Computed values

VCu2AgSe4 [P-42m], neutral Ag-on-vanadium antisite (Ag_{V}), 32-atom supercell, referenced to the pure elements; SevenNet-0 (machine-learned potential); defect formation energy 3.36 eV
Cu3Pt [Pm-3m], Pb incorporated on the Pt sublattice (Pb_{Pt}), 1 out of 8; PET-MAD-S 1.6 (machine-learned potential); substitution energy 1.84 eV
Cs4RhO4 [C2/m]; AM05; net moment 0.33 μB/atom
TiAg2MgSe4 [I-4], neutral Ag-on-Ti antisite (Ag_{Ti}), 32-atom supercell, referenced to the pure elements; DFT (LDA) (remark: doubtful: it includes the strain energy of another functional's geometry); defect formation energy 4.23 eV
Sr2Sb2Te [I4/mmm]; SevenNet-0 (machine-learned potential); volume 34.7 Å³/atom
In2Ga2B2AsSb5 [Pmm2]; DFT (r2SCAN); energy of mixing from Ga2B4AsSb5 and Ga2In4AsSb5 in the Pmm2 structure 50.31 meV/atom
CaCu3Si3GeO12 [R-3]; PBEsol+U; net moment 0.15 μB/atom
ZnCu6Ni [P4/mmm], Li incorporated on the Cu sublattice (Li_{Cu}) (site 1 of 2), 1 out of 24; HSEsol; density of states within about 0.4 eV of the Fermi level 0.252 states/eV per atom
LaIrCoP2 [I-4m2], neutral C interstitial, 25-atom cell; vdW-DF; density of states within about 0.4 eV of the Fermi level 0.651 states/eV per atom
CuCo6Ti5 (001) surface [Immm], 6.0 Å slab; DFT (PBEsol); work function 4.61 eV
Al7Cu [P4/mmm], Ag incorporated on the Cu sublattice (Ag_{Cu}), 1 out of 8; DFT (PBEsol); density of states within about 0.4 eV of the Fermi level 0.369 states/eV per atom
Hf3Ta2NbC6 [P-1], neutral Hf vacancy (site 1 of 2), 24-atom cell, from the pure elements; OFR2 (remark: doubtful: it includes the strain energy of another functional's geometry); defect formation energy 6.60 eV
VYGe (100) surface [P4/nmm], 5.8 Å slab; DFT (r2SCAN) (remark: doubtful); work function 3.51 eV
CuCeOTe (100) surface [P4/nmm], 6.0 Å slab; PBEsol+SOC; surface energy 0.73 J/m2
Sn3Nb10Ta2As [Pmmm], Ga incorporated on the Sn sublattice (Ga_{Sn}) (next to 12 Nb), 1 out of 6; DFT (r2SCAN); substitution energy 0.10 eV
L12 FePd3 [Pm-3m], Ni substituting for Fe, 25% Ni; MS-PBEl; density of states within about 0.4 eV of the Fermi level 0.854 states/eV per atom; spin polarisation near the Fermi level -42.53 %; net spin moment of the cell 15.29 μB; largest spin moment on one atom 3.424 μB
GaAlPt2Mg [Fmm2]; PET-MAD-S 1.6 (machine-learned potential); transverse speed of sound in a polycrystal 1.855 km/s; elastic Debye temperature 243.2 K
GaNiZr4 (101) surface [P4/mcc], 8.2 Å slab; DFT (LDA); work function 3.87 eV
ordered Na0.25Li0.75S [C222]; DFT (r2SCAN); volume 22.8 Å³/atom
Zn2Mg2Sr [I4/mmm], neutral interstitial N atom (N_{i}), 25-atom supercell, referenced to the pure elements; DFT (PBEsol); defect formation energy -0.78 eV
NiTiHfSi3 (010) surface [Amm2], 3.7 Å slab; DFT (r2SCAN); work function 4.13 eV
Cr4V5 (110) surface [I4/mmm], 18.4 Å slab; DFT (LDA); work function 5.10 eV
TaNi2Al [Fm-3m], (110) surface, 8.4 Å film; r²SCAN+rVV10; density of states within about 0.2 eV of the Fermi level 0.682 states/eV per atom
TlRbI2 (10-10) surface [R-3m], 4.3 Å slab; hybrid DFT (HSE06); surface energy 0.15 J/m2